We ran r²SCAN+U+rVV10 on ScCrBr₆ in #163 (remark: without scattering by spins) and found that its κL along a at 300 K (BTE, r2SCAN+U) is 2.85 W/(m K), its r2SCAN+U phonon thermal conductivity in the b direction at 300 K from the Boltzmann transport equation is 2.85 W/(m K), its r²SCAN+U Boltzmann transport lattice thermal conductivity κ_lat along [001] at 300 K is 0.63 W/(m K), its average lattice thermal conductivity of the isotopically pure crystal at 300 K (BTE, r2SCAN+U) is 2.12 W/(m K) and its lattice thermal conductivity along the most conductive direction at 300 K (dispersion-corrected r2SCAN+U) is 2.9 W/(m K).

When scheelite-type BaMoO4 in I41/a is calculated with HSE06, on the structure from r²SCAN, the HSE06 electronic dielectric constant is 3.27.

We ran r²SCANh on delafossite LuAgO₂ (remark: without LO-TO splitting) and found that its top zone-centre optical mode is 630 cm-1.

We ran r²SCAN+rVV10 on AgTe₅ in #2 and found that its average volume per atom is 29.6 A^3/atom.

We ran r²SCAN+rVV10 on β-Ti₃Au(310) in #223 and found that its γ_surf is 2.44 J m⁻².

When NaAgO in #139 is calculated with hybrid DFT (HSE06), the computed band gap is 2.41 eV.

When SrPrCuSe₃ in #62 is calculated with hybrid DFT (HSE06) (remark: 4f levels left out), the computed band gap is 1.79 eV.

When tetragonal LiInO₂ is calculated with HSE06+D3, the average volume per atom is 10.4 A^3/atom.

When LiTiO(PO4) in Pnma is calculated with r²SCAN+U, the bulk modulus K is 112 GPa.

We ran an optimally tuned hybrid (PBE-based) on Mg₂PN₃ in #36 and found that its computed lowest direct band gap minus fundamental band gap from the optimally tuned hybrid is 0.73 eV, its tuned amount of Fock exchange in the short range is 28.9 % and its ⟨r²⟩ − ⟨r⟩² of the Wannier function used for tuning is 1.32 Å².

When Bi₄Se₃S₃ in #26 is calculated with hybrid DFT (HSE06), the computed band gap is 1.68 eV.

When Tl2SnAs2S6 in P-3 is calculated with HSE06 with spin-orbit coupling where it matters, the conduction-band effective mass is 0.36 mₑ.